At the DFT-PBEsol level, the (010) surface of SrAgVTe3 (P21/m) (4.2 Å film) shows an average nearest-neighbor distance of 2.745 Å, an extent of the slab's atomic coordinates along the surface normal of 3.422 Å and a smallest interatomic separation of 2.598 Å.

At the DFT (r2SCAN) level, the MgSc₃In₂(101̄0) surface (P3̄m1) (8.6 Å film) shows an average nearest-neighbor distance of 3.009 Å, an extent of the slab's atomic coordinates along the surface normal of 7.201 Å and a smallest interatomic separation of 2.945 Å.

According to DFT (r2SCAN), the (100) surface of YbAu2Si2 (I4/mmm) (4.3 Å film) has an average nearest-neighbor distance of 2.573 Å, an extent of the slab's atomic coordinates along the surface normal of 2.252 Å and a smallest interatomic separation of 2.427 Å.

At the DFT (r2SCAN) level, the CoPt₂Ni₄(112̄0) surface (R3m) (5.2 Å film) shows an average nearest-neighbor distance of 2.427 Å, an extent of the slab's atomic coordinates along the surface normal of 4.090 Å and a smallest interatomic separation of 2.342 Å.

At the DFT-PBEsol level, a (101̄0)-cut slab of ScInTe₂ (about 11 Å thick (on the ordered crystal's own axes), with Au for the outermost In) shows an average nearest-neighbor distance of 2.825 Å, a thickness between the outermost atoms of 9.856 Å and a shortest interatomic distance between a substituted site and the remainder of the film of 2.736 Å.

According to DFT (r2SCAN), the PtNi₂CuAl₄(110) surface (P4mm) (10.3 Å film) has an average nearest-neighbor distance of 2.485 Å, an extent of the slab's atomic coordinates along the surface normal of 8.567 Å and a smallest interatomic separation of 2.375 Å.

At the DFT-PBEsol level, a (101̄0)-cut slab of Ca₂RhZn₃ (about 9 Å thick (on the ordered crystal's own axes), with Sr for the outermost Ca) shows an average nearest-neighbor distance of 2.734 Å, a thickness between the outermost atoms of 8.336 Å and a shortest interatomic distance between a substituted site and the remainder of the film of 3.145 Å.

According to DFT (r2SCAN), the Mg₃Hf₂(112̄0) surface (R3̄m) (7.9 Å film) has an average nearest-neighbor distance of 3.051 Å, an extent of the slab's atomic coordinates along the surface normal of 6.351 Å and a smallest interatomic separation of 2.926 Å.

According to DFT (r2SCAN), the LaFeIrSi₂(100) surface (I4̄m2) (8.1 Å film) has an average nearest-neighbor distance of 2.472 Å, an extent of the slab's atomic coordinates along the surface normal of 6.482 Å and a smallest interatomic separation of 2.323 Å.

At the DFT (r2SCAN) level, the Pd₃Ni₄(112̄0) surface (R3m) (6.6 Å film) shows an average nearest-neighbor distance of 2.454 Å, an extent of the slab's atomic coordinates along the surface normal of 5.504 Å and a smallest interatomic separation of 2.314 Å.

At the DFT (r2SCAN) level, the Ti₂Ta(101̄1) surface (P6/mmm) (6.8 Å film) shows an average nearest-neighbor distance of 2.688 Å and an extent of the slab's atomic coordinates along the surface normal of 4.544 Å.

According to DFT (r2SCAN), the (100) surface of SrMgPd2Ga (I-4m2) (6.3 Å film) has an average nearest-neighbor distance of 2.674 Å, an extent of the slab's atomic coordinates along the surface normal of 4.431 Å and a smallest interatomic separation of 2.513 Å.

According to DFT-PBEsol, a (110) film of Cs2CrF6 (about 13 Å thick, with Br for the outermost F) has an average nearest-neighbor distance of 2.184 Å, a thickness between the outermost atoms of 13.60 Å and a shortest interatomic distance between a substituted site and the remainder of the film of 2.480 Å.

According to DFT-PBEsol, a (101̄0)-cut slab of ScRuIn (about 11 Å thick (on the ordered crystal's own axes), with Si for the outermost In) has an average nearest-neighbor distance of 2.549 Å, a thickness between the outermost atoms of 8.740 Å and a shortest interatomic distance between a substituted site and the remainder of the film of 2.305 Å.

At the r2SCAN+rVV10 level, a two-dimensional structure of stannous chloride (SnCl₂) (C2/m) (1 layer) shows an average nearest-neighbor distance of 2.716 Å, a thickness between the outermost atoms of 3.318 Å, a lattice parameter along the a axis of 4.158 Å and a unit-cell edge length b of 22.70 Å.

According to DFT (r2SCAN), the YSc₂Al₆(101̄0) surface (P6/mmm) (13.4 Å film) has an average nearest-neighbor distance of 2.748 Å, an extent of the slab's atomic coordinates along the surface normal of 11.56 Å and a smallest interatomic separation of 2.556 Å.

At the r2SCAN+rVV10 level, a two-dimensional structure of Mn₃PtS₈ (R3̄m) (1 layer) shows an average nearest-neighbor distance of 2.348 Å, a thickness between the outermost atoms of 2.627 Å and a lattice parameter along the a axis of 6.775 Å.

According to DFT-PBEsol, the Ba₆CaMg(100) surface (I4/mmm) (12.7 Å film) has an average nearest-neighbor distance of 3.838 Å, an extent of the slab's atomic coordinates along the surface normal of 9.975 Å and a smallest interatomic separation of 3.531 Å.

According to hybrid DFT (HSE06), the Al₅As₂Sb₃(112̄0) surface (R3m) (8.4 Å film) has an average nearest-neighbor distance of 2.543 Å, an extent of the slab's atomic coordinates along the surface normal of 7.229 Å and a smallest interatomic separation of 2.420 Å.

According to DFT (r2SCAN), the Ag₃Cu(100) surface (P4/nmm) (4.3 Å film) has an average nearest-neighbor distance of 2.653 Å, an extent of the slab's atomic coordinates along the surface normal of 2.966 Å and a smallest interatomic separation of 2.403 Å.

According to DFT (r2SCAN), the Sc₂SbS(001) surface (Pnma) (6.5 Å film) has an average nearest-neighbor distance of 2.500 Å, an extent of the slab's atomic coordinates along the surface normal of 5.516 Å and a smallest interatomic separation of 2.364 Å.

At the HSE06+D3 level, a two-dimensional structure of In₂Sb₄Te₉ (Cm) (1 layer) shows an average nearest-neighbor distance of 2.964 Å, a thickness between the outermost atoms of 7.206 Å and a lattice parameter along the a axis of 7.342 Å.

According to DFT (r2SCAN), the Y₃RuAl₃Sn₂(101̄0) surface (P6̄2m) (12.4 Å film) has an average nearest-neighbor distance of 2.767 Å, an extent of the slab's atomic coordinates along the surface normal of 10.89 Å and a smallest interatomic separation of 2.608 Å.

At the DFT (r2SCAN) level, the Y₃Au₂Ag₃(101̄0) surface (P6̄2m) (19.1 Å film) shows an average nearest-neighbor distance of 2.920 Å, an extent of the slab's atomic coordinates along the surface normal of 17.43 Å and a smallest interatomic separation of 2.864 Å.